{"compound": "orthorhombic BaSbF5", "space_group": "#57", "method": "r²SCAN", "highest polar longitudinal frequency [cm-1]": 537}